{"compound": "ordered ZnSe0.5Te0.5", "space_group": "P3m1", "system": "under 0.5 GPa", "method": "Stillinger-Weber (force field)", "remark": "without LO-TO splitting", "highest phonon wavenumber at q = 0 (without LO–TO splitting) [cm^-1]": 323}
{"compound": "ordered CdS0.4Te0.6", "space_group": "I-4m2", "method": "PET-OMAD-S (machine-learned potential)", "mean atomic volume [Å³/atom]": 30.1}